Calculated properties

Formula & Symmetry & Case & Functional & Remark & Result \\
\hline
rutile SnO$_2$ & - & In$_\text{Sn}$-H$_\text{i}$, charge +1, spin 1/2, about C1 symmetry, nucleus: O with 2 Sn at 2.17 to 2.18 Å and 1 In at 2.30 Å, with the most spin & PBEsol on HSE06 geometries & - & isotropic ¹⁷O hyperfine coupling a -16.5 MHz; axial ¹⁷O hyperfine coupling b (A∥ = a + 2b) -62.4 MHz; quadrupole coupling eQVzz/h of ¹⁷O -2.69 MHz; net spin on the atom (in its Voronoi cell) 0.440 electrons \\
argutite (GeO$_2$) & - & Os$_\text{Ge}$ defect, charge +1, spin 3/2, about D2h symmetry, nucleus: O with 3 Ge at 1.88 to 1.90 Å, 3.92 Å from the atom with the most spin, mean of 8 alike & DD-PBE0 on HSE06 geometries & the ground state is unsure & isotropic ¹⁷O hyperfine coupling a -0.68 MHz; axial ¹⁷O hyperfine coupling b (A∥ = a + 2b) -0.34 MHz; quadrupole coupling eQVzz/h of ¹⁷O 7.99 MHz; net spin on the atom (in its Voronoi cell) 0.004 electrons \\
monoclinic ZrO$_2$ & - & F$_\text{O}$-F$_\text{O}$, charge +1, spin 1/2, on the O site with 3 Zr at a mean 2.09 Å and the O site with 3 Zr at a mean 2.09 Å, about C1 symmetry, nucleus: O with 4 Zr at 2.13 to 2.30 Å, 2.13 Å from the atom with the most spin & DD-PBE0 on HSE06 geometries & - & isotropic ¹⁷O hyperfine coupling a 0.94 MHz; axial ¹⁷O hyperfine coupling b (A∥ = a + 2b) -7.31 MHz; quadrupole coupling eQVzz/h of ¹⁷O 0.55 MHz; net spin on the atom (in its Voronoi cell) 0.078 electrons \\
alpha-Al$_2$O$_3$ & R$\bar{3}$c, #167 & Ca$_\text{Al}$ defect, charge +1, spin 1, about C1 symmetry, nucleus: O with 4 Al at 1.87 to 2.16 Å and 1 O at 2.14 Å, with the most spin, mean of 2 alike & HSE06 & - & isotropic ¹⁷O hyperfine coupling a -29.4 MHz; axial ¹⁷O hyperfine coupling b (A∥ = a + 2b) -38.4 MHz; quadrupole coupling eQVzz/h of ¹⁷O -8.06 MHz; field-gradient asymmetry η 0.42; net spin on the atom (in its Voronoi cell) 0.465 electrons; net s spin on the atom (in its PAW sphere) 0.011 electrons \\
Hf1 O4 Zr1 & Pc, #7 & S$_\text{O}$ defect, polar orthorhombic phase, Hf and Zr in alternate (001) planes, charge +3, spin 1/2, on the O site with 2 Hf and 1 Zr at a mean 2.11 Å, about C1 symmetry, nucleus: O with 1 S at 2.06 Å, 2 Hf at 2.21 to 2.35 Å and 2 Zr at 2.30 to 2.37 Å, 2.06 Å from the atom with the most spin & PBEsol on HSE06 geometries & this charge is never the stable one & isotropic ¹⁷O hyperfine coupling a -67.6 MHz; axial ¹⁷O hyperfine coupling b (A∥ = a + 2b) -41.5 MHz; quadrupole coupling eQVzz/h of ¹⁷O -4.74 MHz; net spin on the atom (in its Voronoi cell) 0.259 electrons \\
cubic In$_2$O$_3$ & - & N$_\text{O}$-Zn$_\text{In}$, charge +2, spin 1, on the In site with 6 O at a mean 2.19 Å, about C1 symmetry, nucleus: O with 4 In at 2.15 to 2.24 Å, 2.98 Å from the atom with the most spin & r2SCAN on HSE06 geometries & in a test radical the isotropic part was over 25% off the all-electron value & isotropic ¹⁷O hyperfine coupling a -4.45 MHz; axial ¹⁷O hyperfine coupling b (A∥ = a + 2b) -1.89 MHz \\
tetragonal Hf1 O4 Si1 & I4$_1$/amd, #141 & Si$_\text{Hf}$-Ti$_\text{Hf}$, charge +1, spin 1/2, about C1 symmetry, nucleus: O with 1 Si at 1.56 Å and 1 Hf at 2.01 Å, 2.63 Å from the atom with the most spin & HSE06 & - & isotropic ¹⁷O hyperfine coupling a -4.72 MHz; axial ¹⁷O hyperfine coupling b (A∥ = a + 2b) -7.99 MHz; quadrupole coupling eQVzz/h of ¹⁷O -3.55 MHz; field-gradient asymmetry η 0.22; net spin on the atom (in its Voronoi cell) 0.044 electrons; net s spin on the atom (in its PAW sphere) 0.001 electrons \\
monoclinic HfO$_2$ & - & Ca$_\text{Hf}$-N$_\text{O}$, charge +2, spin 1/2, on the O site with 3 Hf at a mean 2.08 Å, about C1 symmetry, nucleus: O with 3 Hf at 2.05 to 2.12 Å, 2.59 Å from the atom with the most spin & r2SCAN on HSE06 geometries & in a test radical the isotropic part was over 25% off the all-electron value & isotropic ¹⁷O hyperfine coupling a -5.55 MHz; axial ¹⁷O hyperfine coupling b (A∥ = a + 2b) -4.23 MHz \\